monoclinic HfO2 (P21/c), Os on Hf's site, charge -1, spin 1/2, about C1 symmetry, nucleus: O with 1 Os at 2.01 Å and 2 Hf at 2.01 to 2.12 Å, 2.01 Å from the atom with the most spin
functional: HSE06 hybrid DFT
¹⁷O A-tensor eigenvalue of smallest magnitude: 2.91 MHz
¹⁷O A-tensor eigenvalue of intermediate magnitude: 5.51 MHz
¹⁷O principal hyperfine coupling constant (largest in magnitude): -13.8 MHz
core spin-polarisation contribution to A_iso(¹⁷O): 3.23 MHz

baddeleyite (zirconium(IV) oxide), titanium-on-zirconium substitution adjacent to an oxygen vacancy (Ti_Zr–V_O), charge 0, spin 1, on the O site with 3 Zr at a mean 2.09 Å, about C1 symmetry, nucleus: O with 4 Zr at 2.13 to 2.36 Å, 4.38 Å from the atom with the most spin
functional: HSE06 hybrid DFT
¹⁷O A-tensor eigenvalue of smallest magnitude: -0.90 MHz
¹⁷O A-tensor eigenvalue of intermediate magnitude: -1.11 MHz
¹⁷O principal hyperfine coupling constant (largest in magnitude): -6.12 MHz
core spin-polarisation contribution to A_iso(¹⁷O): 0.84 MHz